## fergusonite LaNbO4 (C2/c), Gd substituting for La, 1 in 4
PBEsol results
lattice constant a: 7.202 Å
lattice constant b: 11.32 Å
lattice constant c: 5.139 Å
mean distance from the doped site to its 8 nearest neighbours: 2.409 Å
change in volume per atom: -2.144 %